Calculated properties

crystal; symmetry; case; method; remark; result
hydroxylated α-Al2O3(0001), with 15.3 bridging OH per nm²; -; "band of the Al-O stretch of OH bonded to two Al (the lower in wavenumber of 2 such; 2 modes per cell) at the reacting site after the step O-H* + MoOCl4 → O-MoOCl3* + HCl, 1.4 nm² cell"; r2SCAN+rVV10; "such values missed their lab check in r2SCAN+rVV10; the product may have lower forms; less sure, as it couples to atoms that were held"; "harmonic wavenumber of the band's lowest mode 669 cm-1; harmonic wavenumber of the band's highest mode 677 cm-1"
an isolated pair of neutral Cd and Hg atoms; -; lowest electronic state found, classical scattering by the repulsive part of the potential, by centre-of-mass energy; scalar-relativistic ωB97M-V; not checked against measurements; "momentum-transfer cross section (at 100 eV) 5.88 Å²; momentum-transfer cross section (at 300 eV) 3.82 Å²; momentum-transfer cross section (at 1000 eV) 2.18 Å²; momentum-transfer cross section (at 3000 eV) 1.23 Å²"
Si; -; N_i-O_i pair, charge -1, Cs symmetry, local vibrational mode: the 2nd highest of 5; r²SCAN; -; "share of the mode's kinetic energy (on the defect's N) 0.77; share of the mode's kinetic energy (on a Si 1.64 Å from the defect's O) 0.12; share of the mode's kinetic energy (on a Si 1.74 Å from the defect's N) 0.07; share of the mode's kinetic energy (on the defect's O) 0.03; angle of the motion from a ⟨110⟩ direction (for the defect's N) 8 degrees"
a-InGaZnO4 obtained at a quenching rate of 3 K ps⁻¹; -; "O atom (bonded to 1 In, 1 Ga and 1 Zn; to 2 In and 1 Ga without the defect; 3.49 Å from the defect) at interstitial H (charge +1; as a hydroxyl; nearest metals Zn at 2.5 Å, In at 2.6 Å, Ga at 2.9 Å, Zn at 2.9 Å and Zn at 3.1 Å)"; r²SCAN; "such values missed their lab check; a learned potential made the glass; includes a lasting rearrangement of the glass"; "quadrupole coupling C_Q of ¹⁷O -4.51 MHz; field-gradient asymmetry η 0.85"
regular silicon-oxygen bond near the interface of amorphous HfO2 on amorphous SiO2; -; 1.3 Å into the amorphous SiO2 from interface 1, total charge 0, reaction: Si-O + a free H atom → Si• + H-O; RPBE; "one path at one site in one model; the bonds that change differ from those named; the path may cross electronic states; an end point may not be fully relaxed; more than one step, with one saddle converged; not checked against measurements"; energy of the transition state relative to the neutral site alone and a free H atom 1.95 eV
monoclinic Ga2O3; -; V_O, 3-fold Ga-coordinated O site, mean distance 1.91 Å, total magnetic moment 1 μB for q = +1 and 0 μB for q = 0, metastable configuration for q = 0; HISS; "one charge is never the lowest (negative U); such values missed their lab check"; "vertical emission energy if radiative (electron capture at charge +1) 0.45 eV; vertical photoionization energy (electron release from charge 0) 3.34 eV"
Pca2_1 HfO2 (101) slab in vacuum (4 cation layers); -; polar direction c, 36 Å² surface cell with 1 F⁻ attached to the positive face and 1 O exchanged for F on the negative face; r2SCAN+rVV10; not checked against measurements; "change from the bulk in the spacing between cation layers 1 and 2 (counted from the polarization's positive face) -12.1 %; change from the bulk in the spacing between cation layers 2 and 3 (counted from the polarization's positive face) 9.6 %; change from the bulk in the spacing between cation layers 3 and 4 (counted from the polarization's positive face) -12.3 %"
pair of neutral Pd and Ta atoms in vacuum; -; head-on approach along the lowest potential curve found, at the stated c.m. energy; scalar-relativistic r2SCAN; "not checked against measurements; lacks spin-orbit coupling, which matters here"; "distance of closest approach (at 1 eV) 1.779 Å; distance of closest approach (at 3 eV) 1.714 Å; distance of closest approach (at 10 eV) 1.580 Å; distance of closest approach (at 30 eV) 1.401 Å; distance of closest approach (at 100 eV) 1.168 Å"
gas-phase reaction Si(CH3)2(N(CH3)2)2 + cyclo[OSiH2OSiH2OSiH2] → Si(CH3)2(N(CH3)2)(OSiH2OSiH2OSiH2N(CH3)2); -; "second reactant: a molecular model of a siloxane ring of three Si; surface modeled: silica"; ωB97M-V//ωB97X-D3(BJ); not checked against measurements; activation enthalpy at 298 K (from separated reactants, singlet path) 50.3 kJ/mol
Sc-substituted wurtzite AlN (41.7% cation-site substitution); -; film orientation (0001), +2% biaxial strain, Al28Sc20N48 simulation cell, one quasi-random structure; HSE06 on r2SCAN+rVV10 geometries; this method missed its lab check; calculated band gap (counting any defect levels) 3.66 eV
adsorbed CH3C(CH2)OH on Ru(0001); -; -; detailed balance with unit sticking on optB88-vdW//rev-vdW-DF2; the same calculation in rev-vdW-DF2 missed its lab check on binding energies; "log10 of the desorption rate constant in s⁻¹ (200 °C) 2.8; log10 of the desorption rate constant in s⁻¹ (300 °C) 5.4; log10 of the desorption rate constant in s⁻¹ (400 °C) 7.2"
reconstructed fluorinated rutile TiO2(110) surface with terminal and bridging F, after adsorption of 0.9 HF/nm²; -; simulation cell with a 1.15 nm² cross-section parallel to the surface; r2SCAN+rVV10; "from a provisional projection; sensitive to the slab's thickness"; "mean ICOHP of the intact back bonds to Ti before the modification (surface O bonded to 1 H of the added atoms) -6.20 eV; mean ICOHP of the intact back bonds to Ti after the modification (surface O bonded to 1 H of the added atoms) -3.78 eV"
tetragonal BaPt2Cd4 intermetallic; P42/mnm, #136; geometry optimized at the r²SCAN level; HSE06 + Boltzmann transport with a constant mean free path; not checked against measurements; "transverse orbital magnetoresistance Δρ/ρ (averaged over three axes, with field times mean free path at 100 T nm) 4.1 %; transverse orbital magnetoresistance Δρ/ρ (averaged over three axes, with field times mean free path at 1000 T nm) 76 %; longitudinal orbital magnetoresistance Δρ/ρ (averaged over three axes, with field times mean free path at 100 T nm) 1.5 %; longitudinal orbital magnetoresistance Δρ/ρ (averaged over three axes, with field times mean free path at 1000 T nm) 26 %"
SiMe3(NMe2) adsorbed on AlN(0001), with NH2 on three in four of the top Al atoms and NH3 on the rest; -; coverage 1.00 per nm², intact; r2SCAN+rVV10; "not checked against measurements; the slab has an unscreened polarization field"; adsorption energy (negative if bound) -0.62 eV
amorphous indium gallium zinc oxide with an atomic ratio of In:Ga:Zn = 1:2:1; -; "In atom (neighbours O at 2.03, 2.06, 2.08 and 2.12 Å; nearest metal Zn at 3.11 Å; 2.55 Å from the defect) at an O vacancy (charge +1; the missing O was bonded to 1 In, 1 Ga and 1 Zn; nearest metals Ga at 1.9 Å, Zn at 2.3 Å, In at 2.5 Å, Ga at 3.2 Å and Zn at 3.2 Å)"; r²SCAN; "a learned potential made the glass; this form is never the stable one in HSE06"; "net s spin on the atom (in its PAW sphere) 0.009 electrons; net p spin on the atom (in its PAW sphere) 0.003 electrons; net d spin on the atom (in its PAW sphere) 0.001 electrons"
an O vacancy in amorphous Ga-Zn oxide (Ga:Zn = 1:2); -; mean over sites; HSE06 (relaxed in HSE06); "a learned potential made the glass; probably too shallow; leaves out levels buried in the valence band, so may be too shallow"; filled Kohn-Sham defect level relative to the conduction band minimum (charge 0) -1.86 eV
amorphous In-Zn oxide (In:Zn = 1:1); -; "O atom (neighbours Zn at 1.85 Å (which has 4 O), In at 2.13 Å (6 O), In at 2.19 Å (6 O); 3.82 Å from the defect) at an O vacancy (charge 0; the missing O was bonded to 4 In; nearest metals In at 1.7 Å, In at 2.2 Å, In at 2.3 Å, In at 2.6 Å and Zn at 3.1 Å)"; r2SCAN with half a core hole; "such values missed their lab check; a learned potential made the glass; includes a lasting rearrangement of the glass"; "shift of the onset of the O K-edge absorption (relative to the same atom without the defect) -0.22 eV; shift of the centroid of the O K-edge absorption (relative to the same atom without the defect) 0.32 eV"
gas-phase reaction RuCp(dmpd) + H2 → Ru(dmpd)H + CpH; -; dmpd: 2,4-dimethylpentadienyl; PBE0-D3(BJ); "not checked against measurements; the saddle lies below the separated products; oxidative addition wasn't searched"; "activation enthalpy at 298 K (one step, from separated reactants) 176.5 kJ/mol; activation entropy at 298 K and 1 bar (one step, from separated reactants) -118 J/(mol K)"
bare cubic TaN(100), distorted; -; reaction Mo(CO)6 → Mo(CO)5* + CO*, cell footprint 1.54 nm²; r2SCAN+rVV10; "a structure isn't fully relaxed; the ideal slab's distortion is peculiar to this cell; the saddle may be that of another motion"; "Bader charge of the reacting Mo atom at the transition state 1.31 e; Bader charge of the reacting C atom at the transition state 0.50 e"
amorphous SiO2 with 4.1 OH per nm²; -; "reaction [C8H11O2Si]* + Ru(tmm)(CO)3 → [C8H11O2Si]Ru(tmm)(CO)2* + CO (Ru(tmm)(CO)3 = tricarbonyl(trimethylenemethane)ruthenium) at a full inhibitor layer of trimethoxy(phenyl)silane (bound by SiPh(OMe)3 + H* → SiC8H11O2* + CH4O; 2.1 per nm²), less one molecule per cell,, 1.45 nm² cell"; ωB97M-V//r2SCAN+rVV10; "not checked against measurements; an unconfirmed saddle; one patch of a glass that a learned potential made; the reference layer relaxed to a lower form; the slab has a lower form"; "transition-state energy (relative to the separated reactants) 1.48 eV; activation barrier (from the adsorbed state) 2.31 eV"
rocksalt (RS) Al0.67Sc0.33N supercell with 18.8 substitutional Ca atoms per 100 cation sites and 6.25 compensating vacancies per 100 N sites; -; fully relaxed, single Al23Sc16Ca9N45 SQS; r2SCAN+rVV10; -; "effective coordination number of N 4.3; mean bond length of N 2.067 Å"
thermal ALD of Mo3Si on Si-terminated Mo3Si(110) from MoH2Cp2, then SiH3N(CH3)2; -; doses: 10 Pa for 2 s then 100 Pa for 10 s, with 5 s purges; a mean-field microkinetic model on RPBE//rev-vdW-DF2 (worse than guessing on published processes); "this model missed its lab check; growth from the precursor alone may be false; the model has no sink for the precursor's carbon, so any that stays limits growth; no growth of Mo3Si; that may be false, as this functional puts deposition too far uphill"; "net Mo growth per cycle (100 °C) 0.00 atoms/nm²; net Si growth per cycle (100 °C) 0.00 atoms/nm²; net Mo growth per cycle (200 °C) 0.00 atoms/nm²; net Si growth per cycle (200 °C) 0.00 atoms/nm²"
In-substituted wurtzite Al0.67Sc0.33N (4.17% cation-site substitution); -; fully relaxed, single Al30Sc16In2N48 SQS; DFT-LDA; -; longitudinal sound speed along c at open circuit 8.24 km/s
cubic Mo; Im-3m, #229; N adatom on the (110) surface, unreconstructed vicinal (5 4 -1) surface, steps along [1-11], terrace width 11.5 Å, one N per 8.1 Å of step length, N at a step site, bound to 1 step-edge and 2 terrace Mo atoms; GGA-PBEsol; -; "height above the unrelaxed step edge 1.03 Å; offset from the unrelaxed step edge towards the lower terrace -1.64 Å; shortest N-Mo distance 1.94 Å"